Calculated properties

Compound; System; Theory; Remark; log_10 of the 25 °C dilute-gas permeability through that cell, expressed in mol s⁻¹ m⁻¹ Pa⁻¹; log_10 of the 200 °C dilute-gas permeability through that cell, expressed in mol s⁻¹ m⁻¹ Pa⁻¹; log_10 of the 400 °C dilute-gas permeability through that cell, expressed in mol s⁻¹ m⁻¹ Pa⁻¹
amorphous SnO2; one Kr atom, at one cell's bottleneck, in a ring of 5 Sn and 5 O atoms, centred 1.62 Å from the nearest atom of the undisturbed glass, closest contact Kr to O 2.47 Å; transition-state theory on r²SCAN+rVV10; "not checked against measurements; a learned potential made the glass; bonds of the glass change; uncertain by an order of magnitude or more; a real film may be far more permeable"; -99.2; -67.9; -52.0